SiH3(NMe2) adsorbed on bare monoclinic HfO2(-111), molecularly adsorbed at 0.76 per nm² by RPBE-D3//r²SCAN+rVV10 (remark: not checked against measurements) -> adsorption energy E_ads (negative = exothermic) -1.27 eV
amorphous multicomponent oxide with In, Ga and Zn cations in a mole ratio of 1:1:4, Zn atom (bonded to 3 O and 1 H; to 4 O without the defect; 1.77 Å from the defect) at an O vacancy holding one H (charge +1; as H on metal; the missing O was bonded to 1 In and 3 Zn; nearest metals Zn at 1.7 Å, Zn at 1.9 Å, In at 2.2 Å, Zn at 2.5 Å and Ga at 3.6 Å) by LAK on r²SCAN geometries (remark: such values missed their lab check; a learned potential made the glass) -> electric quadrupole interaction constant C_Q(⁶⁷Zn) -19.3 MHz
Gd,Nb:HfO2, orthorhombic Pbcn, 6.25% Gd + 6.25% Nb on cation sites, σ = 0, single SQS configuration, Hf28Gd2Nb2O64 by HSE06 on r²SCAN+rVV10 geometries (remark: not checked against measurements; 4f levels left out) -> calculated bandgap (counting any defect levels) 5.15 eV
ZnO, magnesium–vacancy complex (MgZn–VZn), charge +1, spin 3/2, about Cs symmetry, nucleus: Zn with 4 O at 1.94 to 2.01 Å, 2.01 Å from the atom with the most spin, mean of 2 alike by PBEsol on HSE06 geometries -> quadrupole coupling constant of ⁶⁷Zn 10.2 MHz, site spin magnetisation (Voronoi-cell integration) 0.024 electrons
atomic F adsorbed on hydroxylated α-Al2O3(0001), with 15.3 bridging OH per nm², coverage 0.73 per nm², reacted: HF (with H from the surface, unbound) by r²SCAN+rVV10 (remark: not checked against measurements; other products may be lower) -> adsorption energy with surface reaction, referenced to the gas-phase molecule (exothermic negative) -1.84 eV
In-Ga-O in the amorphous phase (In:Ga at. ratio 1:2), In atom (bonded to 5 O and 1 H; to 5 O without the defect; 1.88 Å from the defect) at interstitial H (charge -1; as H on metal; nearest metals In at 1.9 Å, In at 1.9 Å, Ga at 2.7 Å, Ga at 2.8 Å and Ga at 3.3 Å) by HSE06 on r²SCAN geometries (remark: such values missed their lab check, which had only other elements; a learned potential made the glass; usually not the lowest form at this charge) -> ¹¹⁵In C_Q 235 MHz
amorphous multicomponent oxide with In, Ga and Zn cations in a mole ratio of 5:1:6, O atom (bonded to 2 In and 1 Zn; 3.28 Å from the defect) at an O vacancy (charge +2; the missing O was bonded to 1 In, 1 Ga and 2 Zn; nearest metals Zn at 2.0 Å, Ga at 2.1 Å, In at 2.3 Å, Zn at 2.8 Å and Zn at 3.0 Å) by LAK on r²SCAN geometries (remark: such values missed their lab check; a learned potential made the glass) -> ¹⁷O C_Q 3.90 MHz
gas-phase reaction MoCl5 + cyclo[OSiH2OSiH2] → Mo(OSiH2OSiH2Cl)Cl4, second reactant: a molecular model of a siloxane ring of two Si; surface modeled: silica by ωB97X-D3(BJ) -> reacting Mo-Cl bond length in reactant 1 2.28 Å, Mayer bond order (MBO) of the reactive Mo–Cl bond in the first reactant 1.13, net charge on the Mo atom in reactant 1 by Hirshfeld partitioning 0.65 e, d(Si–O) of the reacting bond in the second reactant 1.68 Å, MBO(Si–O) for the reacting bond in the second reactant 1.06, second reactant's Hirshfeld charge on the reaction-site silicon atom 0.5 e
gaseous Si(GeH3)(NMe2)3 by PBE0-D3(BJ) -> dipole moment 1.97 D, highest occupied molecular orbital (HOMO) energy -5.91 eV, calculated energy difference between the LUMO and the HOMO 5.60 eV, zero-point energy (ZPE) 714.0 kJ/mol, standard entropy S° at 298 K 562 J/(mol K), harmonic wavenumber of the strongest infrared band 2978 cm^-1
lutetium-doped AlN, hexagonal BN-like polymorph with planarity enforced, 33.3% cation-site doping, Al32Lu16N48 SQS supercell, one configuration, coherent with wurtzite (0001) at 0% biaxial strain by DFT-r2SCAN (remark: not checked against measurements) -> unit-cell dimension a 3.316 Å, c-axis lattice parameter 4.728 Å
the reaction PF2* → PF* + F* on Al/Ir-terminated IrAl(110) by harmonic transition-state theory on r²SCAN+rVV10//rev-vdW-DF2 (remark: the same calculation in rev-vdW-DF2 missed its lab check on barriers; the saddle has no imaginary mode on a rigid slab; an earlier saddle may be higher) -> 200 °C forward rate constant, log10(k/s⁻¹) 7.7, 300 °C forward rate constant, log10(k/s⁻¹) 8.6, 400 °C forward rate constant, log10(k/s⁻¹) 9.2
Ru (P6_3/mmc), constant hydrostatic P = 4 GPa, tension ∥ [2-1-10], other σ_ij relaxed, σ and ε referenced to the state under P alone by DFT-r2SCAN -> tensile Cauchy stress σ at a strain of 13.8% 31.9 GPa, tensile Cauchy stress σ at a strain of 15% 30.1 GPa